Calculated properties

* Ca1 O4 Y2 [Fd3̄m]: DFT-r2SCAN first-neighbor distance r(Y–O) 2.28 Å, first-neighbor distance r(Ca–O) 2.29 Å